Simulation summary

formula & system & theory & remark & result \\
\hline
homogeneous gas reaction in which BF3 and BCl3 swap ligands to yield BClF2 and BCl2F & - & ωB97X-D3(BJ) & - & transition-state entropy at 298 K and 1 bar (relative to the separated reactants, singlet path, step 2 of 2) -160.1 J/(mol K); zero-point contribution to the transition-state enthalpy (relative to the separated reactants, singlet path, step 2 of 2) 0.0 kJ/mol \\
unimolecular decomposition of the isolated ReO3(OH) cation to ReO3 + OH⁺ & - & ωB97M-V//ωB97X-D3(BJ) & not checked against measurements & dissociation energy at 0 K 5.88 eV \\
the reaction MoO(OH)Cl2* + H* → MoOCl2* + H2O* on Mo/N-terminated β-Mo2N(001) & - & RPBE//rev-vdW-DF2 & - & activation barrier from the separately adsorbed reactants 2.00 eV \\
gas-phase dissociative electron attachment e⁻ + Si(iBu)Cl3 → Si(iBu)Cl2 + Cl⁻ & - & ωB97M-V//ωB97X-D3(BJ) & not checked against measurements & thermochemical threshold energy at 0 K 1.27 eV \\
amorphous InGaZnO4 quenched at 270 K/ps & O atom (bonded to 2 In and 1 Ga; 3.67 Å from the defect) at an O vacancy (charge +2; the missing O was bonded to 1 In and 3 Zn; nearest metals Zn at 1.9 Å, Zn at 2.1 Å, In at 2.6 Å, Zn at 2.9 Å and Ga at 3.3 Å) & r²SCAN & not checked against measurements; a learned potential made the glass; includes a lasting rearrangement of the glass; without the cell's charged background, about 0.2 eV higher per unit of positive charge; with the core hole its sign may differ & initial-state O 1s binding-energy shift (relative to its element's mean in the defect-free film) -0.51 eV; initial-state O 1s binding-energy shift (relative to the same atom without the defect) -0.36 eV \\
amorphous multicomponent oxide with In, Ga and Zn cations in a mole ratio of 2:2:1 & O atom (bonded to 2 In, 1 Ga and 1 Zn; 3.21 Å from the defect) at interstitial H (charge -1; as H on metal; nearest metals Zn at 1.8 Å, In at 1.8 Å, Ga at 2.5 Å, Ga at 3.1 Å and In at 3.2 Å) & LAK on r²SCAN geometries & such values missed their lab check; a learned potential made the glass; usually not the lowest form at this charge; the sign means little, as η is near 1 & quadrupole coupling C_Q of ¹⁷O -1.88 MHz \\
Si(100)-(2×1), with one H on each dimer atom & C atom (in C3H6O2; bonded to 2 H and 2 C) of reacted EtCOOH (inserted into a surface Si-Si bond), coverage 0.85 per nm² & r²SCAN on r²SCAN+rVV10 geometries & other products may be lower & Bader charge of C (ground state) 0.08 e; Bader charge of C (with the core hole, counting its charge) -1.08 e; adsorbate's gain of Bader electrons with the core hole (which overstates the charge transfer) 0.21 \\
(101)-oriented α-cristobalite SiO2 with a single-silanol surface concentration of 4.9 × 10¹⁴ cm⁻² & surface O atom (bonded to Si, and to O of the adsorbate; 2.3 Å below the adsorbate-free surface's top heavy atom) beside adsorbed atomic O, surface coverage 0.61 nm⁻² & r²SCAN ΔSCF on r²SCAN+rVV10 geometries & its lab check passed, but had no case like this; at best metastable, as a reacted form is lower; a bond of the surface opens & initial-state part of the O 1s shift (relative to the substrate's own line) 1.34 eV \\